tetragonal Pb2SbI (P4/mmm, no. 123) by GGA-PBE -> atomic volume 36.2 Å³ per atom
hexagonal molybdenum rhenium selenide (MoReSe4) (P-6m2, no. 187), at 3 GPa by optB88-vdW -> atomic volume 20.2 Å³ per atom
MgZnO2 (P3m1), at 2.5 GPa by PBE+D3 -> atomic volume 12.0 Å³ per atom
monoclinic ordered MoSi0.5Ge1.5 (Pm, no. 6), at 5 GPa by GGA-PBEsol -> atomic volume 14.7 Å³ per atom
monoclinic titanium molybdenum nitride (Ti4MoN5) (C2/m, no. 12) by PET-OMAD-S (machine-learned potential) -> atomic volume 9.4 Å³ per atom
CdCuO2 (P4/mmm) by rev-vdW-DF2 -> atomic volume 11.7 Å³ per atom
rhombohedral ordered In0.4Ga0.2Al0.4As (R3m, no. 160) by r²SCAN -> atomic volume 25.0 Å³ per atom
tetragonal ordered In0.25Ga0.25Al0.5N (P-4m2, no. 115) by GGA-PBE -> atomic volume 12.1 Å³ per atom
LaTiO2S (P4/mmm), at 12 GPa by GGA-PBE -> atomic volume 14.2 Å³ per atom
CuSbSe2 (R-3m) by GGA-PBEsol -> atomic volume 20.6 Å³ per atom
trigonal GeVCSn (P3m1, no. 156) by GGA-PBEsol -> atomic volume 17.7 Å³ per atom
orthorhombic Ru2AsS (Pmm2, no. 25) by LDA -> atomic volume 14.6 Å³ per atom